{"formula": "FeRh4PdGa2", "sg": "P4/mmm", "xc": "r²SCAN + spin-orbit coupling", "orbital moment of Fe for c-axis magnetisation [Bohr magnetons]": 0.058, "orbital moment of Rh for c-axis magnetisation [Bohr magnetons]": 0.029, "orbital magnetic moment of iron with spins along the a axis [Bohr magnetons]": 0.056, "orbital magnetic moment of rhodium with spins along the a axis [Bohr magnetons]": 0.036, "orbital magnetic moment of palladium with spins along the a axis [Bohr magnetons]": 0.028}
{"formula": "Cu2MgSiTe4", "sg": "I-42m", "xc": "GW (G0W0@r²SCAN)", "calculated direct band gap [eV]": 1.77, "calculated band-gap energy (incl. SOC) [eV]": 1.56, "calculated Eg^dir (with SOC) [eV]": 1.61}
{"formula": "Ba2Ag4AuZn3", "sg": "P-4m2", "xc": "r²SCAN", "electric field gradient Vzz at Au [×10²¹ V/m²]": 12.1, "gold electric field gradient (EFG) asymmetry parameter": 0.00}
{"formula": "Lu3BC3", "sg": "Cmcm", "case": "hole carriers", "xc": "r²SCAN + spin-orbit coupling", "remark": "The undoped crystal's own electrons and holes change the coefficient by 10 μV/K or more up to 10²¹ per cm³ at 300 K, up to 10²¹ at 600 K and up to 10²¹ at 900 K, and the second set's often at heavier doping and lower temperature too. Those values, of which some even have their sign reversed, hang on the overlap, and on giving electrons and holes the same relaxation time. r2SCAN can close a real gap", "thermopower S with 1e+18 carriers/cm³ at 900 K [uV/K]": -6, "thermopower S with 1e+19 carriers/cm³ at 900 K [uV/K]": -6, "thermopower S with 1e+20 carriers/cm³ at 900 K [uV/K]": -5}
{"formula": "tetragonal scheelite BiVO4", "case": "geometry optimized with r2SCAN", "xc": "G0W0@r²SCAN, plus r²SCAN's shift by spin-orbit coupling", "calculated direct band gap [eV]": 3.24}
{"formula": "Ti2PdPt", "sg": "P4/mmm", "xc": "r²SCAN", "Néel temperature [K]": 132, "Weiss temperature [K]": 234, "maximum magnon propagation speed [km/s]": 9.1}
{"formula": "Sr6NiPd", "sg": "P-31c", "xc": "r²SCAN", "strontium electric field gradient (EFG) asymmetry parameter": 0.24, "electric field gradient Vzz at Ni [×10²¹ V/m²]": -0.04, "nickel electric field gradient (EFG) asymmetry parameter": 0.00}
{"formula": "WFeB2", "sg": "Amm2", "xc": "r²SCAN + spin-orbit coupling", "orbital magnetic moment of tungsten with spins along the a axis [Bohr magnetons]": -0.008}
{"formula": "Ba12Pd5In", "sg": "Immm", "xc": "r²SCAN", "electric field gradient Vzz at In [×10²¹ V/m²]": -0.83, "indium electric field gradient (EFG) asymmetry parameter": 0.95, "In quadrupolar coupling constant CQ (absolute value) [MHz]": 15.5, "frequency of the uppermost In NQR line [MHz]": 2.38}
{"formula": "Ti2NiPt", "sg": "P4/mmm", "xc": "r²SCAN", "maximum magnon propagation speed [km/s]": 11}
{"formula": "TaNi3Se4", "sg": "P-43m", "xc": "r²SCAN", "electric field gradient Vzz at Ni [×10²¹ V/m²]": 2.64, "Ni quadrupolar coupling constant CQ (absolute value) [MHz]": 10.3, "frequency of the uppermost Ni NQR line [MHz]": 5.16}
{"formula": "TlVO(SO4)2", "sg": "P212121", "case": "Si on V's site", "xc": "r²SCAN with HSE06 band edges", "ε(+/0) − Ev [eV]": 1.41, "donor ionization energy (+/0) [eV]": 1.31}
{"formula": "AuICl4", "sg": "C2/c", "case": "197Au Mössbauer spectrum", "xc": "r²SCAN+rVV10", "quadrupole splitting (QS) at the Au site [mm/s]": -0.40, "electric field gradient Vzz at Au [×10²¹ V/m²]": -3.72, "gold electric field gradient (EFG) asymmetry parameter": 0.16}
{"formula": "BaCa3Ir", "sg": "Pm-3m", "case": "193Ir Mössbauer spectrum", "xc": "r²SCAN", "iridium electric field gradient (EFG) asymmetry parameter": 0.00}
{"formula": "Al6C3N2", "sg": "R-3m", "case": "C monovacancy, 6c position, (x, y, z) = (0, 0, 0.13), growth chemical potentials minimizing the defect's E_form", "xc": "r²SCAN with HSE06 band edges", "remark": "further charges may be stable", "formation energy with the Fermi level at midgap [eV]": 0.13}
{"formula": "Co2RhPd", "sg": "P4/mmm", "xc": "r²SCAN + spin-orbit coupling", "MAE/V [MJ/m³]": 0.74, "magnetic anisotropy energy (MAE) [meV per magnetic atom]": 0.12, "μ₀H_a [T]": 1.5, "magnetic hardness parameter": 0.78, "upper bound on (BH)_max [kJ/m³]": 303}
{"formula": "MgGa2SiN4", "sg": "I-42m", "case": "neutral Ga monovacancy, gallium chemical potential at its upper limit", "xc": "r²SCAN", "remark": "ends as Mg on Ga's site beside a vacancy of Mg", "formation enthalpy [eV]": 7.27}
{"formula": "Mg5CdO6", "sg": "C2/m", "case": "Li on Cd's site, in the growth that favours it most", "xc": "r²SCAN with HSE06 band edges", "defect formation energy at the valence band maximum (q = 0) [eV]": 0.79}
{"formula": "SrCuScTe2S", "sg": "Cmcm", "xc": "r²SCAN + spin-orbit coupling", "remark": "The undoped crystal's own electrons and holes change the coefficient by 10 μV/K or more up to 10¹⁸ per cm³ at 600 K and up to 10¹⁹ at 900 K, and the second set's often at heavier doping and lower temperature too. Those values hang on the gap, and on giving electrons and holes the same relaxation time. r2SCAN usually makes a gap too narrow. HSE06 gives these bands a gap of 0.90 eV", "Sa (undoped, 900 K) [uV/K]": 7}
{"formula": "LiEuAsS3", "sg": "P21/c", "xc": "r²SCAN+U", "Weiss temperature [K]": -2.2}
{"formula": "GeO2", "sg": "Ama2", "case": "at 600 K", "xc": "r²SCAN", "phononic part of the thermal conductivity for heat flow along the crystallographic a axis [W/(m K)]": 3.2, "b-axis lattice thermal conductivity [W/(m K)]": 2.7, "κph ∥ c [W/(m K)]": 5.4}
{"formula": "LaPtGa2Ge", "sg": "I4mm", "xc": "r²SCAN", "electric field gradient Vzz at Pt [×10²¹ V/m²]": -3.61, "platinum electric field gradient (EFG) asymmetry parameter": 0.00}
{"formula": "Rb2P3", "sg": "Fmmm", "xc": "HSE06 + spin-orbit coupling", "600 K conductivity-to-relaxation-time ratio (undoped) [×10¹⁸ per Ω m s]": 8.6e-06, "900 K conductivity-to-relaxation-time ratio (undoped) [×10¹⁸ per Ω m s]": 0.0013}
{"formula": "BaSrAgAu", "sg": "Amm2", "xc": "r²SCAN", "Au quadrupolar coupling constant CQ (absolute value) [MHz]": 171, "frequency of the uppermost Au NQR line [MHz]": 85.4}
{"formula": "Mg7Mn", "sg": "P-6m2", "xc": "r²SCAN + spin-orbit coupling", "MAE/V [MJ/m³]": 0.013, "magnetic anisotropy energy (MAE) [meV per magnetic atom]": 0.014, "μ₀H_a [T]": 0.11, "magnetic hardness parameter": 0.44}
{"formula": "Ag2Te2Se3", "sg": "P-1", "xc": "r²SCAN+rVV10", "visible transmittance T_vis at a film thickness of 10 nm [%]": 32}
{"formula": "Fe5Ga2Si", "sg": "I4/mmm", "xc": "r²SCAN + spin-orbit coupling", "orbital moment of Si for c-axis magnetisation [Bohr magnetons]": -0.003, "orbital magnetic moment of silicon with spins along the a axis [Bohr magnetons]": -0.003}
{"formula": "Sc2OsZn", "sg": "P4/mmm", "xc": "r²SCAN", "Os quadrupolar coupling constant CQ (absolute value) [MHz]": 382, "frequency of the uppermost Os NQR line [MHz]": 191}
{"formula": "TiBr2", "sg": "P-3m1", "xc": "GGA-PBEsol", "remark": "it relaxed far from the starting structure; in its own antiferromagnetic order", "net spin moment [μB/atom]": 0.00}
{"formula": "Cs2AgSbCl6 double perovskite", "sg": "Fm-3m", "case": "on the r2SCAN+rVV10 structure", "xc": "G0W0@r²SCAN, plus r²SCAN's shift by spin-orbit coupling", "calculated bandgap energy [eV]": 2.90}
{"formula": "MoFe2Pt9", "sg": "P4/mmm", "xc": "r²SCAN + spin-orbit coupling", "MAE/V [MJ/m³]": 0.29, "magnetic anisotropy energy (MAE) [meV per magnetic atom]": 0.16}
{"formula": "Y4PtBi", "sg": "P21/m", "xc": "r²SCAN", "resistivity × MFP, worst axis [×10⁻¹⁶ Ω m²]": 168}